formula	symmetry	system	functional	result
Ta3WRu	Cmcm	(001) surface	DFT (r2SCAN)	electron work function 4.65 eV
N₂O	Pnma, #62	-	rev-vdW-DF2	net magnetization 0.00 μB/atom
NbIrZn	Pnma, #62	-	DFT (r2SCAN)	average surface energy of the equilibrium crystal shape 1.867 J m⁻²; percentage area of the main crystallographic form in the equilibrium habit 26 %; flatness of the equilibrium crystal habit 1.26; Wulff shape elongation 1.02; sphericity Ψ of the equilibrium particle shape 0.94; formation energy at a particle size of 5 nm -0.157 eV/atom
Sr₁₁Lu₂₄HgO₄₈	Imm2, #44	-	hybrid DFT (HSE06)	computed band-gap energy (incl. SOC) 3.75 eV